Computed values

[B3LYP] Ag2CdSiS2Se2 (space group C2), +0.8% uniaxial strain along [010]: calculated E_gap = 2.02 eV
[HSE06] BaMgSeSO8 (space group R3), at 2.5 GPa: calculated E_gap = 6.56 eV
[HSE06] rhombohedral RbYbSe2 (space group R-3m, No. 166), biaxial ε_∥ = -1%, (0001) plane (remark: doubtful: two programs disagree under PBEsol; 4f levels left out): calculated E_gap = 2.77 eV
[r²SCAN] rhombohedral MgZn6S6Se (space group R3m, No. 160), under 1 GPa: electron band mass = 0.20 m₀